First-principles data

[HISS] TiCu2Pd [P4/mmm]: theoretical energy gap = 0.00 eV
[DD-r2SCANH] BeZn5SSe5 [Pm]: theoretical energy gap = 3.20 eV
[r2SCAN+D3(BJ)-ATM] BaYAgS2Se [Cmcm]: theoretical energy gap = 1.84 eV
[PBEsol] La6GaFeO2 [Fm-3m] (remark: not the ground state): theoretical energy gap = 0.00 eV
[HSEsol] LiScIrSb [F-43m]: theoretical energy gap = 1.32 eV
[HSE06] Cu2FeBr4 [I-42m]: theoretical energy gap = 2.77 eV
[HSE06] VPdSb [F-43m], pressure: 2.5 GPa: theoretical energy gap = 0.00 eV
[r2SCAN] LaScN2 [Cmmm], with the lattice vectors of YScN2: theoretical energy gap = 0.00 eV
[LAK] TiAl2Si2 [P-3m1], on the lattice of ScAl2Si2: theoretical energy gap = 0.00 eV
[HSE06] wurtzite AlN [P63mc], -2.4% biaxial strain in the (11-20) plane, other dimensions held: theoretical energy gap = 6.03 eV; vs lab value: unstrained AlN (P63mc): band gap 6.28 eV
[PBEsol+U] YCuS2 [R-3m]: theoretical energy gap = 2.07 eV
[r2SCAN+rVV10] WC-type zirconium monotelluride: theoretical energy gap = 0.00 eV
[HSEsol] LaAgMg3In2 [P-4m2]: theoretical energy gap = 0.00 eV
[RS-DDH] Cs2Cd2SSe2 [C2/m], (100) plane strained biaxially by -1%: theoretical energy gap = 2.89 eV
[r2SCAN+SOC] Ti3Zn2Ga [P-3m1]: theoretical energy gap = 0.00 eV
[HSE03] SrMg2PtSn [Fmm2]: theoretical energy gap = 0.00 eV
[TM] Ru2O2IBr3 [P1]: theoretical energy gap = 0.00 eV
[LDA] InSc [P4/mmm]: theoretical energy gap = 0.00 eV
[r2SCAN] ZnY2 [P4/mmm]: theoretical energy gap = 0.00 eV
[r2SCAN] Na2Pd3 [C2/m]: theoretical energy gap = 0.00 eV
[HSEsol] B2 PdAl [Pm-3m], +2.25% [110]/[001] shear strain: theoretical energy gap = 0.00 eV
[HLE17] SnGe3O8 [P2/m]: theoretical energy gap = 1.63 eV
[HSE06] HfTiNi6 [Cmmm]: theoretical energy gap = 0.00 eV
[M06-SX] zinc silicon diarsenide (ZnSiAs2) [I-42d], with the lattice vectors of ZnSiP2: theoretical energy gap = 1.50 eV; vs lab value: unstrained ZnSiAs2 (chalcopyrite, I-42d): band gap 1.7 eV (298 K)